Simulation summary

Compound	Symmetry	System	Theory	Remark	Result
RuPt$_{3}$	No. 47	at the lattice parameters of RuIr$_{3}$	DFT-PBEsol	-	average DOS within approximately ±0.2 eV of the Fermi level 1.202 states/eV per atom
SrLi$_{2}$SiTe$_{4}$	No. 23	-	DFT-PBEsol	-	electron band mass 0.31 m_e
wolframite-type NiWO$_{4}$	-	ε$_{biax}$ = -2% in the (001) plane	r2SCAN+rVV10	not the ground state	net magnetic moment μ 0.3 Bohr magnetons per atom
TaWAu8	Cmmm	-	DFT-r2SCAN	-	atomic volume 17 Å³/atom